Simulation summary

SnBi (P63/mmc) by GGA-PBEsol (remark: doubtful) -> mean Fermi velocity ⟨v$_F$⟩ 6.895 10⁵ m/s
MoN (P63/mmc) by GGA-PBEsol -> length of lattice vector a 2.834 angstrom, cell parameter along the c axis 11.30 angstrom, density ρ 9.290 g/cm^3, mean nearest-neighbour (NN) spacing 2.147 angstrom [experiment: MoN (hexagonal): density = 9.2 g/cm³ (298 K)]
scandium indium aluminum nitride (Sc$_2$InAl$_2$N$_5$) (R3m), ordered, space group R3m, 12% unlike pairs by GGA-PBEsol -> hole effective mass (harmonic mean over directions) 0.739 m0, energy measured from that of the R$\bar{3}$m ordering with an unlike-pair fraction of 0% -9.198 meV atom⁻¹
TiRuPtAl (P4mm) by GGA-PBEsol -> lowest q = 0 optical phonon frequency ν$_{opt}$ (minus sign if imaginary) 127.5 cm-1
copper bismuth fluoride (CuBiF$_4$) (Cmmm), under 12 GPa pressure by RPBE (remark: doubtful) -> DOS near E$_F$ (about ±0.2 eV) 0.459 states/eV per atom
MnFe6Pt (P4/mmm), +1% uniaxial strain along [110] by GGA-PBEsol -> DOS near E$_F$ (about ±0.2 eV) 1.063 states/eV per atom, spin polarisation of the electronic states near the Fermi level 17.74 %, highest spin magnetic moment among all atomic sites 2.413 Bohr magnetons, elastic strain energy 0.503 meV atom⁻¹, axial stress under uniaxial loading (tensile positive) 1.535 GPa
CuBSe2 (P3m1) by PET-OMAD-S (machine-learned potential) -> volume per atom 17.1 Å³/atom
SnZrSe$_3$Te, atomically thin sheet by r²SCAN (remark: doubtful) -> vacuum work function 5.57 eV